First-principles data

amorphous HfO₂ with 6.7 OH/nm², Hf(NO3)4 adsorbed on a full inhibitor layer of (dimethylamino)trimethylsilane (bound by SiMe3(NMe2) + H* → SiC3H9* + C2H7N; 2.5 per nm²), 1.19 nm² supercell by transition-state theory on HSE06-D3(BJ)//r2SCAN+rVV10 (remark: not checked against measurements; it binds more strongly between the inhibitors; one patch of a glass that a learned potential made; rates may be too high at low temperature; with estimated vibrations) -> activation energy of non-dissociative desorption at 250 °C (Arrhenius) 0.57 eV, log10 of the rate constant for non-dissociative desorption in s⁻¹ at 150 °C 10.8, log10 of the rate constant for non-dissociative desorption in s⁻¹ at 250 °C 12.1, log10 of the rate constant for non-dissociative desorption in s⁻¹ at 350 °C 13.0
amorphous SiO₂ with 4.1 OH/nm², reaction O-[C3H9Si]* + Cu(hfac)2 → O-Cu(hfac)* + [C3H9Si]hfac (Cu(hfac)2 = bis(hexafluoroacetylacetonato)copper) at a full inhibitor layer of (dimethylamino)trimethylsilane (bound by SiMe3(NMe2) + H* → SiC3H9* + C2H7N; 2.8 per nm²), 1.45 nm² supercell by HSE06-D3(BJ)//r2SCAN+rVV10 (remark: not checked against measurements; one patch of a glass that a learned potential made; the slab has a lower form) -> transition-state energy referenced to the reactants at infinite separation 2.10 eV, ΔE, separated reactants → adsorbed products 1.14 eV, energy of the separated products relative to the separated reactants 0.94 eV